Calculated properties

PET-OMat-S (machine-learned potential) predicts that Cl₅K₃Mn (I4/mcm) has a volume of 30 Å³ per atom.